First-principles data

| compound | space group | case | theory | result |
|---|---|---|---|---|
| NiRu4Ge5 | C2/m | - | DFT-HSE06 | density of states within about 0.4 eV of the Fermi level 0.399 states/eV per atom |
| Ga4Pd3Ba | P4/mmm | neutral barium vacancy (VBa), 32 atoms per supercell | HISS | density of states within about 0.4 eV of the Fermi level 0.367 states/eV per atom |
| MnMoV2 | P4/mmm | substitutional rhenium on the manganese site (Re_Mn), on 1 of 8 sublattice sites | r2SCAN+rVV10 | density of states within about 0.4 eV of the Fermi level 0.568 states/eV per atom |
| CuRuO4 | P21/c | - | DFT-PBEsol | density of states within about 0.4 eV of the Fermi level 0.654 states/eV per atom; shear modulus (Hill average) 73.69 GPa; Young's modulus (Hill average) 194.5 GPa; Poisson's ratio (Hill average) 0.320; longitudinal speed of sound in a polycrystal 6.628 km/s; transverse speed of sound in a polycrystal 3.414 km/s |
| Y3Rh2NiIn3 | P31m | - | DFT-PBEsol | density of states within about 0.4 eV of the Fermi level 0.648 states/eV per atom |
| Al5CuZr2 | Pbam | - | DFT-HSE06 | density of states within about 0.4 eV of the Fermi level 0.213 states/eV per atom |
| SnGa3Au4Ca2 | C222 | substitutional copper on the gold site (CuAu) (site 3 of 3), on 1 of 12 sublattice sites | HSE12 | density of states within about 0.4 eV of the Fermi level 0.303 states/eV per atom |
| InNbTi2 | Fm-3m | substitutional manganese on the titanium site (MnTi), on 1 of 16 sublattice sites | DFT-PBEsol | density of states within about 0.4 eV of the Fermi level 0.958 states/eV per atom; spin polarisation near the Fermi level 1.77 %; net spin moment of the cell 2.139 μB; largest spin moment on one atom 2.352 μB |